DFT results

According to transition-state theory on r2SCAN+rVV10 (no better than guessing on published processes), the initial uptake of tricarbonyl(2,3-dimethylbutadiene)ruthenium after the inhibitor acetic acid (100 Pa; a layer with a one-molecule gap in each cell wherever it stays) on bare Ru(0001) versus amorphous Si3N4 with 4.3 NH2 and 4.3 NH per nm² (at 10 Pa precursor) (remark: this method missed its lab check on sticking probabilities; first steps on ideal surfaces, not a film's selectivity; one patch of a glass that a learned potential made; the slab has a lower form; this approach missed its lab check on selectivity; uptake on Ru(0001) is rough; uptake on Si3N4 is rough) has a log10 of the uptake selectivity for Ru(0001) over Si3N4 (ratio of rates) at 350 °C of -4.8.